Relaxed structures from a DFT study of Fe on Mo's site at the ⟨100⟩ edge dislocation in Mo (Im-3m)

They can include metastable forms and reference structures, such as a clean host or a free molecule. Learned potentials proposed many of the starting structures, and made any amorphous part.

The defect in the dipole's cell (FeMo587), relaxed in PBEsol with the first 378 atoms held:
588
Lattice="33.1361 0 0 0.0801 30.9729 2.2131 0 0 8.8525" pbc="T T T"
Mo 2.434 0.115 2.214
Mo 15.677 0.063 2.215
Mo 5.752 0.269 2.214
Mo 12.323 0.321 2.215
Mo 9.05 0.395 2.215
Mo 23.997 1.814 2.214
Mo 20.755 1.873 2.214
Mo 27.247 1.895 2.215
Mo 30.522 2.029 2.214
Mo 17.471 2.063 2.214
Mo 0.67 2.172 2.214
Mo 3.99 2.324 2.214
Mo 14.122 2.3 2.215
Mo 7.349 2.524 2.214
Mo 10.694 2.629 2.215
Mo 22.416 4.029 2.215
Mo 25.617 4.036 2.215
Mo 19.206 4.133 2.215
Mo 28.83 4.128 2.214
Mo 15.973 4.303 2.215
Mo 32.056 4.253 2.214
Mo 2.166 4.386 2.214
Mo 5.458 4.538 2.214
Mo 12.685 4.525 2.216
Mo 8.857 4.796 2.215
Mo 24.039 6.228 2.215
Mo 20.884 6.273 2.215
Mo 27.196 6.273 2.215
Mo 17.724 6.394 2.215
Mo 30.359 6.372 2.214
Mo 0.39 6.494 2.215
Mo 3.573 6.622 2.215
Mo 11.289 6.626 2.218
Mo 14.548 6.554 2.215
Mo 6.757 6.777 2.215
Mo 19.416 8.543 2.215
Mo 22.511 8.459 2.215
Mo 25.614 8.457 2.215
Mo 28.721 8.528 2.214
Mo 31.82 8.642 2.214
Mo 16.344 8.687 2.215
Mo 1.76 8.773 2.214
Mo 13.34 8.846 2.216
Mo 4.787 8.926 2.214
Mo 7.712 9.121 2.216
Mo 10.466 9.086 2.216
Mo 21.018 10.728 2.215
Mo 27.144 10.715 2.214
Mo 30.202 10.817 2.214
Mo 17.98 10.856 2.215
Mo 0.104 10.951 2.214
Mo 14.979 11.032 2.215
Mo 3.113 11.105 2.214
Mo 12.019 11.245 2.215
Mo 6.087 11.284 2.215
Mo 9.059 11.44 2.216
Mo 31.664 13.139 2.214
Mo 16.539 13.212 2.215
Mo 1.531 13.295 2.214
Mo 13.554 13.409 2.215
Mo 4.524 13.46 2.214
Mo 7.526 13.598 2.215
Mo 10.556 13.59 2.215
Mo 33.128 15.487 2.214
Mo 2.993 15.645 2.214
Mo 6.005 15.781 2.215
Mo 9.036 15.83 2.215
Mo 12.066 15.757 2.214
Mo 1.456 17.835 2.215
Mo 13.58 17.935 2.214
Mo 4.477 17.969 2.215
Mo 10.555 18.044 2.214
Mo 7.514 18.054 2.215
Mo 2.918 20.157 2.215
Mo 12.102 20.246 2.214
Mo 5.977 20.26 2.215
Mo 9.043 20.297 2.214
Mo 4.4 22.446 2.214
Mo 7.506 22.517 2.214
Mo 10.61 22.515 2.213
Mo 2.761 24.602 2.214
Mo 5.925 24.702 2.214
Mo 9.081 24.747 2.214
Mo 12.236 24.702 2.214
Mo 1.064 26.721 2.214
Mo 4.29 26.847 2.214
Mo 13.915 26.841 2.214
Mo 7.504 26.938 2.214
Mo 10.705 26.945 2.214
Mo 32.45 28.802 2.214
Mo 2.599 28.945 2.214
Mo 15.65 28.911 2.214
Mo 5.874 29.08 2.214
Mo 12.366 29.101 2.214
Mo 9.124 29.161 2.214
Mo 17.444 30.911 2.214
Mo 30.687 30.859 2.214
Mo 0.778 0.038 4.427
Mo 4.091 0.192 4.427
Mo 13.983 0.196 4.428
Mo 7.407 0.346 4.428
Mo 10.68 0.395 4.428
Mo 22.375 1.824 4.427
Mo 25.617 1.842 4.427
Mo 19.115 1.961 4.427
Mo 28.881 1.958 4.428
Mo 32.161 2.1 4.427
Mo 2.322 2.247 4.427
Mo 15.801 2.174 4.428
Mo 5.661 2.414 4.427
Mo 12.339 2.514 4.428
Mo 9 2.595 4.428
Mo 24.013 4.018 4.428
Mo 20.811 4.069 4.428
Mo 27.222 4.077 4.428
Mo 17.583 4.215 4.428
Mo 30.44 4.188 4.428
Mo 0.538 4.319 4.428
Mo 14.342 4.405 4.428
Mo 3.791 4.456 4.427
Mo 7.144 4.661 4.428
Mo 10.455 4.899 4.429
Mo 22.459 6.238 4.428
Mo 25.615 6.241 4.428
Mo 19.301 6.326 4.428
Mo 28.774 6.317 4.427
Mo 31.938 6.432 4.428
Mo 16.128 6.475 4.428
Mo 1.97 6.557 4.427
Mo 12.932 6.615 4.43
Mo 5.148 6.69 4.428
Mo 8.415 6.878 4.427
Mo 24.06 8.447 4.428
Mo 20.96 8.493 4.428
Mo 27.167 8.486 4.428
Mo 17.872 8.609 4.428
Mo 30.271 8.582 4.427
Mo 0.225 8.705 4.427
Mo 3.281 8.844 4.428
Mo 14.824 8.769 4.429
Mo 11.86 8.926 4.429
Mo 6.259 9.002 4.428
Mo 9.098 9.301 4.43
Mo 22.546 10.692 4.428
Mo 25.611 10.685 4.427
Mo 19.496 10.786 4.428
Mo 28.675 10.76 4.427
Mo 16.474 10.94 4.428
Mo 31.725 10.88 4.427
Mo 1.613 11.026 4.427
Mo 13.495 11.123 4.428
Mo 4.602 11.191 4.428
Mo 7.555 11.398 4.428
Mo 10.557 11.389 4.429
Mo 0.031 13.216 4.427
Mo 15.046 13.31 4.428
Mo 3.028 13.378 4.427
Mo 6.022 13.54 4.428
Mo 12.062 13.508 4.428
Mo 9.043 13.622 4.428
Mo 1.492 15.567 4.427
Mo 4.498 15.715 4.428
Mo 13.567 15.676 4.427
Mo 7.518 15.821 4.428
Mo 10.553 15.811 4.428
Mo 2.965 17.906 4.428
Mo 5.994 18.022 4.428
Mo 12.071 18.002 4.427
Mo 9.035 18.062 4.428
Mo 4.446 20.214 4.428
Mo 7.51 20.289 4.427
Mo 10.575 20.283 4.427
Mo 2.85 22.392 4.428
Mo 5.954 22.488 4.427
Mo 9.06 22.527 4.427
Mo 12.161 22.481 4.427
Mo 4.346 24.657 4.427
Mo 7.506 24.734 4.427
Mo 10.661 24.736 4.427
Mo 2.68 26.786 4.427
Mo 5.898 26.898 4.427
Mo 12.31 26.905 4.427
Mo 9.107 26.956 4.427
Mo 0.96 28.874 4.427
Mo 4.24 29.016 4.427
Mo 14.005 29.014 4.428
Mo 7.503 29.132 4.427
Mo 10.745 29.151 4.428
Mo 32.342 30.936 4.427
Mo 2.434 0.115 6.641
Mo 15.677 0.063 6.641
Mo 5.753 0.269 6.64
Mo 12.323 0.321 6.641
Mo 9.05 0.395 6.641
Mo 23.997 1.814 6.641
Mo 20.755 1.873 6.64
Mo 27.247 1.895 6.641
Mo 30.522 2.029 6.641
Mo 17.471 2.063 6.641
Mo 0.67 2.172 6.641
Mo 3.99 2.324 6.64
Mo 14.122 2.3 6.641
Mo 7.349 2.524 6.641
Mo 10.694 2.629 6.641
Mo 22.416 4.029 6.641
Mo 25.617 4.036 6.641
Mo 19.206 4.133 6.641
Mo 28.83 4.128 6.641
Mo 15.973 4.303 6.641
Mo 32.056 4.253 6.641
Mo 2.166 4.386 6.641
Mo 5.458 4.538 6.64
Mo 12.685 4.525 6.642
Mo 8.857 4.797 6.641
Mo 24.039 6.228 6.641
Mo 20.884 6.273 6.641
Mo 27.196 6.273 6.641
Mo 17.724 6.394 6.641
Mo 30.359 6.372 6.64
Mo 0.39 6.494 6.641
Mo 3.573 6.622 6.641
Mo 11.289 6.626 6.643
Mo 14.548 6.554 6.642
Mo 6.757 6.777 6.641
Mo 19.416 8.543 6.641
Mo 22.511 8.459 6.641
Mo 25.614 8.457 6.641
Mo 28.721 8.528 6.641
Mo 31.82 8.642 6.64
Mo 16.344 8.687 6.642
Mo 1.76 8.773 6.64
Mo 13.34 8.846 6.643
Mo 4.787 8.926 6.641
Mo 7.712 9.121 6.642
Mo 10.466 9.086 6.643
Mo 21.018 10.728 6.641
Mo 27.144 10.715 6.64
Mo 30.202 10.817 6.64
Mo 17.98 10.856 6.641
Mo 0.104 10.951 6.64
Mo 14.979 11.032 6.641
Mo 3.113 11.105 6.64
Mo 12.019 11.245 6.641
Mo 6.087 11.284 6.641
Mo 9.059 11.44 6.642
Mo 31.664 13.139 6.64
Mo 16.539 13.212 6.641
Mo 1.531 13.295 6.64
Mo 13.554 13.409 6.641
Mo 4.524 13.46 6.64
Mo 7.526 13.598 6.641
Mo 10.556 13.59 6.641
Mo 33.128 15.487 6.64
Mo 2.993 15.645 6.641
Mo 6.005 15.781 6.641
Mo 9.036 15.83 6.641
Mo 12.066 15.757 6.641
Mo 1.456 17.835 6.641
Mo 13.58 17.935 6.64
Mo 4.477 17.969 6.641
Mo 10.555 18.044 6.64
Mo 7.514 18.054 6.641
Mo 2.918 20.157 6.641
Mo 12.102 20.246 6.64
Mo 5.977 20.26 6.641
Mo 9.043 20.297 6.64
Mo 4.4 22.446 6.641
Mo 7.506 22.517 6.64
Mo 10.61 22.515 6.64
Mo 2.761 24.602 6.641
Mo 5.925 24.702 6.64
Mo 9.081 24.747 6.64
Mo 12.236 24.702 6.64
Mo 1.064 26.721 6.64
Mo 4.29 26.847 6.64
Mo 13.915 26.841 6.64
Mo 7.504 26.938 6.64
Mo 10.705 26.945 6.64
Mo 32.45 28.802 6.641
Mo 2.599 28.945 6.64
Mo 15.65 28.911 6.64
Mo 5.874 29.08 6.64
Mo 12.366 29.101 6.641
Mo 9.124 29.161 6.64
Mo 17.444 30.911 6.64
Mo 30.687 30.859 6.641
Mo 0.778 0.038 8.854
Mo 4.091 0.192 8.854
Mo 13.983 0.196 8.854
Mo 7.407 0.346 8.854
Mo 10.68 0.395 8.855
Mo 22.375 1.824 8.854
Mo 25.617 1.842 8.854
Mo 19.115 1.961 8.854
Mo 28.881 1.958 8.855
Mo 32.161 2.1 8.854
Mo 2.322 2.247 8.854
Mo 15.801 2.174 8.855
Mo 5.661 2.414 8.854
Mo 12.339 2.514 8.855
Mo 9 2.595 8.855
Mo 24.013 4.018 8.855
Mo 20.811 4.069 8.854
Mo 27.222 4.077 8.854
Mo 17.583 4.215 8.854
Mo 30.44 4.188 8.854
Mo 0.538 4.319 8.854
Mo 14.341 4.405 8.855
Mo 3.791 4.456 8.854
Mo 7.144 4.661 8.855
Mo 10.456 4.897 8.856
Mo 22.459 6.238 8.855
Mo 25.615 6.241 8.855
Mo 19.301 6.326 8.855
Mo 28.774 6.317 8.854
Mo 31.938 6.432 8.855
Mo 16.128 6.475 8.855
Mo 1.97 6.557 8.854
Mo 12.932 6.615 8.857
Mo 5.148 6.69 8.855
Mo 8.415 6.878 8.854
Mo 24.06 8.447 8.855
Mo 20.96 8.493 8.855
Mo 27.167 8.486 8.854
Mo 17.872 8.609 8.855
Mo 30.271 8.582 8.854
Mo 0.225 8.705 8.854
Mo 3.281 8.844 8.854
Mo 14.824 8.769 8.856
Mo 11.86 8.926 8.856
Mo 6.259 9.002 8.855
Mo 9.098 9.301 8.856
Mo 22.546 10.692 8.854
Mo 25.611 10.685 8.854
Mo 19.496 10.786 8.855
Mo 28.675 10.76 8.854
Mo 16.474 10.94 8.855
Mo 31.725 10.88 8.854
Mo 1.613 11.026 8.854
Mo 13.495 11.123 8.855
Mo 4.602 11.192 8.854
Mo 7.555 11.398 8.854
Mo 10.557 11.389 8.855
Mo 0.031 13.216 8.854
Mo 15.046 13.31 8.855
Mo 3.028 13.378 8.854
Mo 6.022 13.54 8.855
Mo 12.062 13.508 8.855
Mo 9.043 13.622 8.855
Mo 1.492 15.567 8.854
Mo 4.498 15.715 8.855
Mo 13.567 15.676 8.854
Mo 7.518 15.821 8.855
Mo 10.553 15.811 8.854
Mo 2.965 17.906 8.854
Mo 5.994 18.022 8.855
Mo 12.071 18.002 8.854
Mo 9.035 18.062 8.854
Mo 4.446 20.214 8.854
Mo 7.51 20.289 8.854
Mo 10.575 20.283 8.854
Mo 2.85 22.392 8.854
Mo 5.954 22.488 8.854
Mo 9.06 22.527 8.854
Mo 12.161 22.481 8.854
Mo 4.346 24.657 8.854
Mo 7.506 24.734 8.854
Mo 10.661 24.736 8.853
Mo 2.68 26.786 8.854
Mo 5.898 26.898 8.854
Mo 12.31 26.905 8.854
Mo 9.107 26.956 8.854
Mo 0.96 28.874 8.854
Mo 4.24 29.016 8.854
Mo 14.005 29.014 8.854
Mo 7.503 29.132 8.854
Mo 10.745 29.151 8.854
Mo 32.342 30.936 8.854
Mo 22.741 21.955 2.149
Mo 24.077 10.678 2.214
Mo 22.565 12.934 2.214
Mo 25.605 12.922 2.214
Mo 19.541 13.046 2.214
Mo 28.643 13.006 2.214
Mo 24.083 15.148 2.214
Mo 21.056 15.227 2.215
Mo 27.116 15.191 2.215
Mo 30.128 15.329 2.214
Mo 18.057 15.4 2.214
Mo 15.068 15.587 2.214
Mo 22.566 17.398 2.209
Mo 25.594 17.376 2.214
Mo 28.595 17.515 2.214
Mo 19.577 17.586 2.214
Mo 31.588 17.682 2.214
Mo 16.589 17.772 2.214
Mo 24.069 19.546 2.189
Mo 27.03 19.684 2.209
Mo 21.131 19.765 2.205
Mo 30.001 19.872 2.214
Mo 18.164 19.956 2.212
Mo 33.012 20.026 2.215
Mo 15.152 20.122 2.214
Mo 25.383 21.846 2.192
Mo 28.301 22.049 2.213
Mo 19.844 22.14 2.21
Mo 31.344 22.202 2.213
Mo 1.295 22.334 2.213
Mo 16.803 22.289 2.212
Mo 13.714 22.43 2.212
Mo 26.315 24.177 2.203
Mo 29.525 24.348 2.212
Mo 18.583 24.421 2.214
Mo 21.836 24.351 2.213
Mo 32.721 24.48 2.213
Mo 15.402 24.576 2.213
Mo 24.261 26.16 2.206
Mo 27.637 26.421 2.21
Mo 20.427 26.462 2.211
Mo 30.943 26.583 2.213
Mo 17.148 26.668 2.213
Mo 22.427 28.339 2.212
Mo 25.765 28.438 2.209
Mo 29.119 28.642 2.213
Mo 18.995 28.676 2.213
Mo 24.071 30.576 2.214
Mo 20.798 30.654 2.214
Mo 27.366 30.698 2.212
Mo 24.084 12.914 4.427
Mo 21.049 12.977 4.428
Mo 27.126 12.952 4.427
Mo 18.037 13.123 4.428
Mo 30.156 13.067 4.427
Mo 22.568 15.171 4.427
Mo 25.601 15.155 4.427
Mo 19.556 15.311 4.427
Mo 28.622 15.26 4.427
Mo 31.628 15.409 4.428
Mo 16.563 15.493 4.427
Mo 24.079 17.363 4.427
Mo 27.098 17.432 4.427
Mo 21.066 17.483 4.427
Mo 30.092 17.598 4.428
Mo 18.085 17.678 4.427
Mo 33.088 17.76 4.428
Mo 15.091 17.861 4.427
Mo 22.573 19.595 4.426
Mo 25.568 19.577 4.427
Mo 28.514 19.785 4.428
Mo 19.652 19.877 4.426
Mo 16.664 20.04 4.427
Mo 31.503 19.951 4.428
Mo 1.393 20.095 4.428
Mo 13.631 20.189 4.427
Mo 24.026 21.645 4.426
Mo 26.854 21.969 4.427
Mo 21.306 22.085 4.425
Mo 29.831 22.13 4.427
Mo 18.323 22.211 4.426
Mo 32.889 22.271 4.428
Mo 15.261 22.364 4.427
Mo 24.681 24.082 4.428
Mo 27.948 24.28 4.427
Mo 20.188 24.371 4.425
Mo 31.133 24.416 4.428
Mo 1.176 24.542 4.427
Mo 16.999 24.497 4.427
Mo 13.823 24.646 4.427
Mo 22.669 26.066 4.426
Mo 25.962 26.302 4.427
Mo 29.314 26.511 4.428
Mo 18.776 26.573 4.426
Mo 32.575 26.654 4.427
Mo 15.538 26.758 4.427
Mo 24.118 28.374 4.427
Mo 20.779 28.464 4.426
Mo 27.452 28.552 4.428
Mo 30.791 28.723 4.428
Mo 17.317 28.8 4.427
Mo 22.441 30.576 4.427
Mo 25.713 30.622 4.427
Mo 19.137 30.779 4.427
Mo 29.027 30.778 4.428
Mo 24.077 10.678 6.64
Mo 22.565 12.935 6.641
Mo 25.605 12.922 6.641
Mo 19.541 13.046 6.641
Mo 28.643 13.007 6.64
Mo 24.083 15.148 6.639
Mo 21.056 15.227 6.639
Mo 27.116 15.19 6.639
Mo 30.128 15.329 6.64
Mo 18.057 15.4 6.641
Mo 15.068 15.587 6.64
Mo 22.566 17.398 6.643
Mo 25.594 17.375 6.641
Mo 28.594 17.515 6.641
Mo 19.577 17.585 6.64
Mo 31.588 17.682 6.641
Mo 16.589 17.772 6.64
Mo 27.03 19.685 6.645
Mo 21.131 19.765 6.648
Mo 30.001 19.872 6.642
Mo 18.164 19.956 6.64
Mo 33.012 20.026 6.641
Mo 15.152 20.122 6.64
Mo 28.301 22.049 6.642
Mo 19.843 22.141 6.64
Mo 31.344 22.202 6.642
Mo 1.294 22.334 6.642
Mo 16.803 22.289 6.64
Mo 13.714 22.43 6.641
Mo 29.525 24.348 6.643
Mo 18.583 24.421 6.638
Mo 21.835 24.351 6.636
Mo 32.72 24.48 6.641
Mo 15.402 24.576 6.64
Mo 24.261 26.16 6.649
Mo 27.637 26.421 6.645
Mo 20.426 26.462 6.641
Mo 30.943 26.583 6.642
Mo 17.148 26.669 6.641
Mo 22.426 28.339 6.642
Mo 25.765 28.438 6.645
Mo 29.12 28.642 6.642
Mo 18.994 28.677 6.641
Mo 24.071 30.576 6.641
Mo 20.798 30.654 6.64
Mo 27.366 30.698 6.643
Mo 24.069 19.546 6.664
Mo 25.382 21.847 6.662
Mo 22.741 21.955 6.7
Mo 26.316 24.178 6.652
Mo 24.085 12.915 8.853
Mo 21.049 12.978 8.854
Mo 27.127 12.953 8.853
Mo 18.037 13.123 8.854
Mo 30.156 13.067 8.853
Mo 22.566 15.171 8.853
Mo 25.601 15.154 8.853
Mo 19.557 15.313 8.854
Mo 28.622 15.26 8.853
Mo 31.628 15.409 8.854
Mo 16.563 15.494 8.854
Mo 24.077 17.358 8.853
Mo 27.102 17.421 8.853
Mo 21.064 17.48 8.853
Mo 30.093 17.597 8.854
Mo 18.083 17.678 8.853
Mo 33.088 17.761 8.854
Mo 15.09 17.861 8.854
Mo 22.577 19.63 8.852
Mo 25.565 19.575 8.854
Mo 28.513 19.785 8.853
Mo 19.652 19.878 8.853
Mo 16.664 20.043 8.853
Mo 31.503 19.953 8.854
Mo 1.394 20.095 8.854
Mo 13.631 20.189 8.853
Fe 24.104 21.512 8.853
Mo 26.784 21.962 8.853
Mo 21.398 22.093 8.852
Mo 29.807 22.129 8.853
Mo 18.351 22.214 8.852
Mo 32.884 22.271 8.854
Mo 15.267 22.364 8.853
Mo 24.502 23.931 8.854
Mo 27.931 24.271 8.854
Mo 20.187 24.363 8.851
Mo 31.131 24.413 8.854
Mo 1.176 24.542 8.853
Mo 16.998 24.496 8.853
Mo 13.822 24.645 8.853
Mo 22.665 26.039 8.852
Mo 25.906 26.255 8.854
Mo 29.306 26.506 8.854
Mo 18.777 26.568 8.853
Mo 32.573 26.652 8.853
Mo 15.539 26.757 8.853
Mo 24.114 28.373 8.853
Mo 20.78 28.466 8.853
Mo 27.435 28.536 8.854
Mo 30.789 28.722 8.854
Mo 17.318 28.8 8.853
Mo 22.443 30.576 8.853
Mo 25.713 30.622 8.854
Mo 19.137 30.779 8.853
Mo 29.026 30.777 8.854
